First-principles data

* gas-phase reaction BF3(PH3) → BF3 + PH3: PBE0-D3(BJ) (remark: a ligand is only loosely held) B-P internuclear distance to the outgoing ligand in the undissociated reactant 2.893 Å, total Wiberg-Mayer bond index to the leaving ligand 0.16, Q_Bader(L), L = leaving ligand, reactant geometry 0.07 e, electronic dissociation energy with fragments kept at their geometries in the reactant 22 kJ mol⁻¹
* gas-phase reaction BBr3(PMe3) → BBr3 + PMe3: PBE0-D3(BJ) B-P internuclear distance to the outgoing ligand in the undissociated reactant 1.942 Å, total Wiberg-Mayer bond index to the leaving ligand 0.90, relaxed force constant of the breaking bond 220 N/m, Q_Bader(L), L = leaving ligand, reactant geometry 0.33 e, electronic dissociation energy with fragments kept at their geometries in the reactant 296 kJ mol⁻¹